We ran DFT-HSE06 on the N_S–O_S pair in 2H-WS2 (P63/mmc, #194) (remark: N_S–O_S(0) has its parts in two layers) and found that its binding energy (positive if they attract) (N_S(0) + O_S(0) → N_S–O_S(0)) is 0.00 eV.

When Mg on Zr's site next to a vacancy of O in monoclinic ZrO2 (P21/c) is calculated with DFT-HSE06, the binding energy (positive if they attract) (Fermi level at mid-gap) is 1.54 eV, the binding energy (positive if they attract) (Fermi level at the conduction band's bottom) is -0.21 eV and the binding energy (positive if they attract) (between neutral defects) is 6.51 eV.